Computed values

Within MS0, the (001) face of tetragonal Cu4 S4 Zr1 (I4̄2m, #121) (film 21.4 angstroms in thickness) is found to have an electron affinity (EA) of 4.38 eV. Within HSE, a neutral vacancy on the Sn sublattice (4-fold site) in tetragonal As1 Pd4 Sn3 Sr2 (P4̄m2, #115) (calculated in a cell of 30 atoms) is found to have a DOS near E_F (about ±0.4 eV) of 0.384 states/eV per atom. Co-site Fe (site 1 of 4) in hexagonal Co3 Pd2 (P6̄m2, #187) (x_Fe = 16.7%) was studied in GGA-PBEsol, where its lattice parameter a equals 2.616 Å, its c-axis lattice parameter equals 20.91 Å, its mean dopant–neighbour distance over the 12 closest atoms equals 2.585 Å and its relative change in mean atomic volume equals 0.834 %. The (110) face of orthorhombic As1 N1 V3 (Cmcm, #63) (film 11.7 angstroms in thickness) was studied in GGA-PBEsol (remark: doubtful: the cells may differ in a second way, such as a distortion that only some of them made, so their differences needn't come from the stated change), where its γ_surf equals 2.09 J m-2. tetragonal Cr1 Ta3 (P4/mmm, #123) was studied in GGA-PBEsol, where its bulk elastic modulus equals 217 GPa. Within HSE, Sc3C (R-3m) is found to have a computed VBM–CBM gap of 0.00 eV. Within LDA, monoclinic LiP (lithium monophosphide) (P2₁/c, #14) is found to have a computed minimum direct band gap of 1.069 eV. MgHf4Zr5 (P4/mmm) was studied in MACE-MPA-0 (machine-learned potential), where its stiffness matrix element C44 equals 52.83 GPa, its Poisson's ratio (Hill) equals 0.329, its longitudinal sound speed in the polycrystalline material equals 3.695 km s⁻¹, its aggregate shear-wave velocity V_S equals 1.864 km s⁻¹ and its Debye temperature (elastic) equals 219.5 K. A neutral vacancy on the F sublattice (site 2 of 3) in monoclinic Ag1 F5 Rh1 (C2/c, #15) (calculated in a cell of 28 atoms) was studied in r2SCAN+rVV10, where its DOS near E_F (about ±0.4 eV) equals 0.482 states/eV per atom, its spin polarisation near the Fermi level equals -53.61 %, its net spin magnetisation per cell equals 2.985 μ_B and its largest local spin magnetic moment μ_spin equals 0.430 μ_B. A neutral Pd-on-vanadium antisite in tetragonal Mg1 Pd9 V2 (P4/mmm, #123) (calculated in a cell of 48 atoms) was studied in GGA-PBEsol (remark: doubtful), where its net spin magnetisation per cell equals 0.000 μ_B. A 2D sheet of trigonal C1 Se2 Ta1 V1 (P3m1, #156) (2L) was studied in r2SCAN+rVV10, where its DOS near E_F (about ±0.2 eV) equals 0.218 states/eV per atom. Vanadium-site Ga in orthorhombic Nb1 O5 V1 (Pnma, #62) (substituted fraction x = 1/4) was studied in r2SCAN+rVV10 (remark: doubtful), where its computed maximum gap around the Fermi energy equals 2.229 eV. Within HSE, the (001) face of tetragonal Rh1 Sn4 (I4₁/acd, #142) (film 11.6 angstroms in thickness) is found to have an electron work function of 4.43 eV. Within r²SCAN, the (100) face of tetragonal Ba1 In2 Ir1 Pd1 (P4/nmm, #129) (film 9.3 angstroms in thickness) is found to have an average nearest-neighbor distance of 2.767 Å, a z_max − z_min of the slab's atomic positions of 7.676 Å and a shortest interatomic contact of 2.627 Å. Within HSE, Al substituting for Zn (site 3 of 6) in Zn8SSe7 (P1) (1 in 24) is found to have a computed maximum gap around the Fermi energy of 2.366 eV and a computed E_gap (HOMO-LUMO) of 0.000 eV. Within TASK, the (010) face of beta-RbCO₂ (film 22.6 angstroms in thickness) is found to have an electron work function of 3.49 eV. Within LDA, Ga-site Hg (site 1 of 2) in monoclinic Ga4 O7 Sr1 (C2/c, #15) (substituted fraction x = 1/8) is found to have a computed maximum gap around the Fermi energy of 1.948 eV and a computed E_gap (HOMO-LUMO) of 0.167 eV. Within r2SCAN+rVV10, a 2D sheet of rhombohedral F8 Mg1 Ni3 (R3̄m, #166) (2L) is found to have a total magnetic moment per atom of 0.50 μB per atom. Within HSE, a neutral Ag-on-In antisite in tetragonal Ag1 Ga2 In1 (P4/mmm, #123) (calculated in a cell of 32 atoms) is found to have a DOS near E_F (about ±0.4 eV) of 0.339 states/eV per atom. Within MS1, B-site Si (site 1 of 2) in triclinic Al3 As6 B2 In1 (P1, #1) (substituted fraction x = 1/4) (remark: doubtful) is found to have a net spin magnetisation per cell of 0.328 μ_B and a largest local spin magnetic moment μ_spin of 0.052 μ_B. triclinic F2 H4 K3 Sc1 (P1̄, #2) was studied in r2SCAN+rVV10 (remark: doubtful), where its harmonic average of the effective mass of holes over crystal directions equals 1.877 m0. Within WC, a neutral S-on-Se antisite in a sheet of Pt2 S3 Se1 (36 atoms per supercell, pure elements as reference) (remark: doubtful: it includes the strain energy of another functional's geometry) is found to have a formation energy E_f of -0.24 eV. Within r²SCAN, In-site Sn in rhombohedral In1 N1 Ti2 (R3̄m, #166) (substituted fraction x = 1/7) is found to have a substitution energy E_sub of 0.22 eV. Within r²SCAN, Ga3Al2N2SbP2 (Cm) is found to have a DOS near E_F (about ±0.4 eV) of 0.094 states/eV per atom and a ΔH_mix relative to Ga₃Al₂N₂P₃ (Cm) and Ga₃Al₂N₂Sb₃ (Cm) of 27.31 meV/atom. monoclinic Ga4 S1 Se3 (Cm, #8) was studied in r2SCAN+D3(BJ), where its mean spacing of neighbouring layers equals 7.958 Å. Sb substituting for Ge (next to 2 Ge and 2 Sn) in Sn5Ge5Si2 (Pm) (1 in 10) was studied in HSE, where its DOS near E_F (about ±0.4 eV) equals 0.161 states/eV per atom. Within LDA, rhombohedral C1 Ge1 Si8 (R3m, #160) is found to have a DOS near E_F (about ±0.4 eV) of 0.084 states/eV per atom. CoPt3Ni2Cu2Al8 (I4mm) was studied in r²SCAN, where its total magnetic moment per atom equals 0.08 μB per atom. Within GGA-PBEsol, the (001) face of monoclinic Mo1 N3 Y1 (C2/c, #15) (film 8.6 angstroms in thickness) is found to have an electron affinity (EA) of 4.35 eV. Within HSE12s, the (001) surface of ZnSb2 (P43212) (10.5 Å film) is found to have an electron affinity (EA) of 3.48 eV. Within LDA, orthorhombic Cs1 F3 Na2 (Immm, #71) is found to have a computed VBM–CBM gap of 5.32 eV. CoRh2Pd12 (C2/m) was studied in PBEsol+DMFT, where its largest long-lived d-shell local moment in the paramagnetic state equals 1.845 μ_B and its largest instantaneous d-shell magnetic moment equals 2.032 μ_B.